According to r²SCAN, C on Si's site next to Mg on Si's site in alpha-quartz SiO2 [P3221] (charge -2) has an O Bader charge (one atom, 0.7 Å from the defect center) of -1.36 e, an O Bader charge (one atom, 2.1 Å from the defect center) of -1.39 e, an O Bader charge (one atom, 2.4 Å from the defect center) of -1.58 e, an O Bader charge (one atom, 2.5 Å from the defect center) of -1.38 e, an O Bader charge (one atom, 2.7 Å from the defect center) of -1.38 e and an O Bader charge (one atom, 2.9 Å from the defect center) of -1.58 e.